{"compound": "VCrMnSi", "space_group": "F-43m", "method": "DFT-r2SCAN", "interband contribution to ε2 at 0.5 eV": 10, "interband contribution to ε2 at 0.75 eV": 16, "interband contribution to ε2 at 1 eV": 12, "interband contribution to ε2 at 1.25 eV": 12, "interband contribution to ε2 at 1.5 eV": 17, "interband contribution to ε2 at 2 eV": 23}